Simulation summary

Formula, Space group, System, Method, Remark, Result, observed
(100) SiWO4 surface, Cmmm, 9.5 Å slab, PBE, -, density of states within about 0.2 eV of the Fermi level 0.115 states/eV per atom, -
Si2GeSn, R3m, -, PBEsol, doubtful: it includes the strain energy of another functional's geometry, formation energy 0.12 eV per atom, -
WSiC2, P3m1, "Al-on-Si substitution (site 1 of 2), 1 in every 8 substituted", PBEsol, -, density of states within about 0.4 eV of the Fermi level 0.323 states/eV per atom, -
(111) Pd surface, -, 4.5 Å slab, WC, -, calculated band gap 0.00 eV, "bulk Pd (Fm-3m): band gap = 0 eV (a metal, no gap)"
Sn2GeSe6, P-31m, "sheet, 1 layer", LDA, -, electron affinity 5.67 eV, -
SnSi3C4, P3m1, "Sc-on-Sn substitution, ε_biaxial = +1.5%, strain plane (0001) in the ordered-cell basis, doping level 1/4", rSCAN, -, net spin moment of the cell 1 μB; largest spin moment on one atom 0.120 μB, -
HfTi2N3, I4/mmm, "neutral Ti monovacancy, relative to the pure elements, supercell of 30 atoms", PBE, doubtful: it includes the strain energy of another functional's geometry, formation energy 2.45 eV, -
(010) LaTaO4 surface, Cmc21, 22.5 Å slab, vdW-DF-C09, -, electron affinity 2.87 eV, -
CsSi, Cmcm, "(001) surface, 7.8 Å film", AM05, -, electron affinity 1.90 eV, -
pyrargyrite Ag3SbS3, -, "Sn-on-Sb substitution, 1 in every 6 substituted", PBEsol, -, calculated widest gap near the Fermi level 0.737 eV; calculated gap between filled and empty levels 0.000 eV, "undoped Ag3SbS3 (pyrargyrite, R3c): optical gap = 1.93 eV (single crystal, 300 K, synthetic crystal, absorption edge)"
Ba2TiNbO6, P4/mmm, "Sn-on-Ti substitution, 1 in every 4 substituted", PBE, -, lattice constant a 4.103 Å; lattice constant c 8.215 Å; mean distance from the doped site to its 6 nearest neighbours 2.095 Å; change in volume per atom 1.448 %, -
Co2PtAl, Pmmm, "(110) surface, 4.3 Å film", PBEsol, -, surface energy 1.78 J/m², -
Sn2GeZnO4, Pm, -, r²SCAN+rVV10, -, calculated band gap 0.49 eV, -
ScTaPt2, Amm2, "(010) surface, 8.7 Å film", PBEsol, -, density of states within about 0.2 eV of the Fermi level 0.452 states/eV per atom, -
In3TeSeS, Cm, "freestanding sheet, 1-layer", PBE+D3(BJ), -, electron affinity 4.25 eV, -
Sr2Pd3Pt, R-3m, -, r²SCAN+rVV10, doubtful: it includes the strain energy of another functional's geometry, formation energy -0.73 eV per atom, -
CaWO4, I41/a, "(001) surface, 11.5 Å film", PBEsol, -, ionization potential 7.44 eV, -
NaIn, Fd-3m, -, PBE, -, calculated band gap 0.00 eV, -
4H-Ge, P63/mmc, "(0001) surface, 6.7 Å film, hydrogen-capped", PBE, -, calculated smallest direct gap 0.591 eV, -
HfZr2N3, P-3m1, -, PBEsol, -, bulk modulus 273 GPa, -
Bi3SbS3Te3, Cm, -, r²SCAN+D3(BJ), doubtful: it includes the strain energy of another functional's geometry, formation energy -0.28 eV per atom, -
Fe4S2TeSe, -, sheet, PBEsol, doubtful: the cell and its end members may not have kept one structure, energy of mixing from Fe2SSe and Fe2STe as such sheets -0.885 meV/atom, -
KAlSb4, Pnma, -, PBEsol, -, lattice constant a 10.24 Å; lattice constant b 4.241 Å; lattice constant c 17.87 Å, -
CsRbH2, P4/mmm, -, PBEsol, -, density 3.192 g/cm³; mean distance to the nearest neighbour 3.058 Å; mean distance from Cs to its 6 nearest neighbours 3.060 Å; mean distance from Rb to its 6 nearest neighbours 3.060 Å, -